Calculated properties

Within LAK on r²SCAN geometries, an H atom (of a hydroxyl; nearest O at 0.977 and 1.90 Å; its O has Ga at 1.92 Å (which has 4 O), Ga at 1.98 Å (4 O)) at interstitial H (charge +1; as a hydroxyl; nearest metals Ga at 2.4 Å, Ga at 2.5 Å, Ga at 2.5 Å, Ga at 2.6 Å and In at 3.2 Å) in amorphous In-Ga oxide (In:Ga = 1:1) (remark: such values missed their lab check, which had only other elements; a learned potential made the glass) is found to have a ²H quadrupole coupling C_Q (eQV_zz/h) of 0.256 MHz and a quadrupole asymmetry parameter η of 0.07.
An H atom (neighbours In at 1.87 Å (which has 5 O), In at 1.99 Å (5 O); nearest O at 2.45 and 2.66 Å) at an O vacancy holding one H (charge +1; as H on metal; the missing O was bonded to 4 In; nearest metals In at 1.9 Å, In at 2.1 Å, In at 2.4 Å, In at 2.6 Å and In at 3.3 Å) in amorphous In-Zn-O with In:Zn = 2:1 was studied in LAK on r²SCAN geometries (remark: such values missed their lab check, which had only other elements; a learned potential made the glass), where its ²H quadrupole coupling C_Q (eQV_zz/h) equals 0.060 MHz and its quadrupole asymmetry parameter η equals 0.13.
Within HSE06 on r²SCAN geometries, an H atom (of a hydroxyl; nearest O at 0.966 and 2.41 Å; its O has Ga at 1.98 Å (which has 5 O), In at 2.29 Å (6 O)) at interstitial H (charge -1; as a hydroxyl; nearest metals Ga at 2.4 Å, Ga at 2.4 Å, Ga at 2.5 Å, In at 2.6 Å and Ga at 2.8 Å) in a-In–Ga–Zn–O with cation ratio In:Ga:Zn = 1:4:1 (remark: such values missed their lab check, which had only other elements; a learned potential made the glass; metals trap two of the electrons, and in HSE06 such forms are almost never as stable as charge +1; includes a lasting rearrangement of the glass) is found to have a ²H quadrupole coupling C_Q (eQV_zz/h) of 0.305 MHz and a quadrupole asymmetry parameter η of 0.05.
Within HSE06 on r²SCAN geometries, an H atom (neighbours Ga at 1.64 Å (which has 3 O), Zn at 1.82 Å (3 O); nearest O at 2.72 and 2.81 Å) at interstitial H (charge -1; as H on metal; nearest metals Ga at 1.6 Å, Zn at 1.8 Å, Zn at 3.0 Å, Ga at 3.4 Å and Ga at 3.4 Å) in amorphous Ga-Zn-O with Ga:Zn = 2:1 (remark: such values missed their lab check, which had only other elements; a learned potential made the glass; usually not the lowest form at this charge) is found to have a ²H quadrupole coupling C_Q (eQV_zz/h) of 0.072 MHz and a quadrupole asymmetry parameter η of 0.20.
Within LAK on r²SCAN geometries, an H atom (of a hydroxyl; nearest O at 0.969 and 2.42 Å; its O has Zn at 2.01 Å (which has 4 O), Zn at 2.04 Å (4 O), Zn at 2.05 Å (4 O)) at interstitial H (charge +1; as a hydroxyl; nearest metals Zn at 2.4 Å, Zn at 2.5 Å, Zn at 2.6 Å, Zn at 3.2 Å and Zn at 3.2 Å) in amorphous Ga-Zn oxide (Ga:Zn = 1:2) (remark: such values missed their lab check, which had only other elements; a learned potential made the glass) is found to have a ²H quadrupole coupling C_Q (eQV_zz/h) of 0.294 MHz and a quadrupole asymmetry parameter η of 0.04.
An H atom (of a hydroxyl; nearest O at 1.005 and 1.54 Å; its O has Ga at 1.91 Å (which has 4 O), Ga at 2.03 Å (5 O)) at interstitial H (charge -1; as a hydroxyl; nearest metals Ga at 2.5 Å, Ga at 2.5 Å, Ga at 2.6 Å, Ga at 2.6 Å and Ga at 2.9 Å) in amorphous In-Ga oxide (In:Ga = 1:5) was studied in HSE06 on r²SCAN geometries (remark: such values missed their lab check, which had only other elements; a learned potential made the glass; metals trap two of the electrons, and in HSE06 such forms are almost never as stable as charge +1; includes a lasting rearrangement of the glass), where its ²H quadrupole coupling C_Q (eQV_zz/h) equals 0.176 MHz and its quadrupole asymmetry parameter η equals 0.13.
An H atom (neighbours Ga at 1.57 Å (which has 3 O), Ga at 2.18 Å (4 O); nearest O at 2.48 and 2.58 Å) at an O vacancy holding two H (charge +2; as one H on metal and a hydroxyl; the missing O was bonded to 2 Ga and 1 Zn; nearest metals Ga at 1.8 Å, Ga at 2.1 Å, Zn at 2.5 Å, Ga at 2.9 Å and Ga at 3.1 Å) in amorphous Ga-Zn-O with Ga:Zn = 5:1 was studied in r2SCAN meta-GGA (remark: such values missed their lab check, which had only other elements; a learned potential made the glass), where its ²H quadrupole coupling C_Q (eQV_zz/h) equals 0.085 MHz and its quadrupole asymmetry parameter η equals 0.03.
An H atom (neighbours Ga at 1.75 Å (which has 4 O), In at 1.77 Å (4 O); nearest O at 2.40 and 2.52 Å) at interstitial H (charge -1; as H on metal; nearest metals Ga at 1.7 Å, In at 1.8 Å, Zn at 3.0 Å, In at 3.0 Å and Zn at 3.1 Å) in a-In–Ga–Zn–O with cation ratio In:Ga:Zn = 2:1:2 was studied in HSE06 on r²SCAN geometries (remark: such values missed their lab check, which had only other elements; a learned potential made the glass; usually not the lowest form at this charge; includes a lasting rearrangement of the glass), where its ²H quadrupole coupling C_Q (eQV_zz/h) equals 0.087 MHz and its quadrupole asymmetry parameter η equals 0.14.
Within HSE06 on r²SCAN geometries, an H atom (of a hydroxyl; nearest O at 1.037 and 1.49 Å; its O has Zn at 2.06 Å (which has 4 O), In at 2.08 Å (5 O), Zn at 2.14 Å (5 O)) at interstitial H (charge +1; as a hydroxyl; nearest metals In at 2.4 Å, Zn at 2.4 Å, Zn at 2.5 Å, Zn at 2.6 Å and Zn at 2.7 Å) in a-In–Ga–Zn–O with cation ratio In:Ga:Zn = 2:1:3 (remark: such values missed their lab check, which had only other elements; a learned potential made the glass) is found to have a ²H quadrupole coupling C_Q (eQV_zz/h) of 0.121 MHz and a quadrupole asymmetry parameter η of 0.14.
Within LAK on r²SCAN geometries, an H atom (neighbours Zn at 1.58 Å (which has 3 O), Zn at 1.70 Å (4 O); nearest O at 2.24 and 2.53 Å) at an O vacancy with one H 4.2 Å away (charge -1; as H on metal; the missing O was bonded to 4 Zn; the metals nearest to the vacant site are Zn at 1.5 Å, Zn at 1.7 Å, In at 2.1 Å, Zn at 2.7 Å and Zn at 3.3 Å) in a-In–Ga–Zn–O with cation ratio In:Ga:Zn = 1:1:4 (remark: such values missed their lab check, which had only other elements; a learned potential made the glass; it may ionize in a larger cell; metals trap two of the electrons, and in HSE06 such forms are almost never as stable as charge +1) is found to have a ²H quadrupole coupling C_Q (eQV_zz/h) of 0.069 MHz and a quadrupole asymmetry parameter η of 0.53.
Within r2SCAN meta-GGA, an H atom (neighbours In at 1.71 Å (which has 3 O); nearest O at 2.35 and 2.47 Å) at an O vacancy holding one H (charge -1; as H on metal; the missing O was bonded to 3 In and 1 Ga; nearest metals Ga at 1.6 Å, In at 1.8 Å, In at 2.3 Å, In at 2.7 Å and In at 3.4 Å) in a-In–Ga–Zn–O with cation ratio In:Ga:Zn = 3:1:1 (remark: such values missed their lab check, which had only other elements; a learned potential made the glass; metals trap two of the electrons, and in HSE06 such forms are almost never as stable as charge +1) is found to have a ²H quadrupole coupling C_Q (eQV_zz/h) of 0.068 MHz and a quadrupole asymmetry parameter η of 0.09.
An H atom (of a hydroxyl; nearest O at 0.970 and 1.94 Å; its O has In at 2.18 Å (which has 5 O), In at 2.21 Å (5 O)) at interstitial H (charge -1; as a hydroxyl; nearest metals Ga at 2.3 Å, In at 2.5 Å, In at 2.5 Å, In at 2.8 Å and Ga at 3.1 Å) in amorphous In-Ga oxide (In:Ga = 1:2) was studied in HSE06 on r²SCAN geometries (remark: such values missed their lab check, which had only other elements; a learned potential made the glass; metals trap two of the electrons, and in HSE06 such forms are almost never as stable as charge +1; includes a lasting rearrangement of the glass), where its ²H quadrupole coupling C_Q (eQV_zz/h) equals 0.276 MHz and its quadrupole asymmetry parameter η equals 0.11.
An H atom (neighbours Ga at 1.67 Å (which has 3 O), Zn at 1.69 Å (3 O); nearest O at 2.55 and 2.55 Å) at interstitial H (charge -1; as H on metal; nearest metals Ga at 1.7 Å, Zn at 1.7 Å, Ga at 2.5 Å, In at 3.5 Å and In at 3.6 Å) in a-In–Ga–Zn–O with cation ratio In:Ga:Zn = 2:3:1 was studied in LAK on r²SCAN geometries (remark: such values missed their lab check, which had only other elements; a learned potential made the glass; usually not the lowest form at this charge; includes a lasting rearrangement of the glass), where its ²H quadrupole coupling C_Q (eQV_zz/h) equals 0.083 MHz and its quadrupole asymmetry parameter η equals 0.27.
Within HSE06 on r²SCAN geometries, an H atom (neighbours Zn at 1.65 Å (which has 3 O), Zn at 1.68 Å (3 O); nearest O at 2.76 and 2.85 Å) at an O vacancy holding one H (charge +1; as H on metal; the missing O was bonded to 1 In, 1 Ga and 2 Zn; nearest metals Zn at 1.9 Å, Zn at 2.0 Å, Ga at 2.4 Å, In at 2.4 Å and Zn at 2.9 Å) in a-In–Ga–Zn–O with cation ratio In:Ga:Zn = 1:3:6 (remark: such values missed their lab check, which had only other elements; a learned potential made the glass) is found to have a ²H quadrupole coupling C_Q (eQV_zz/h) of 0.090 MHz and a quadrupole asymmetry parameter η of 0.08.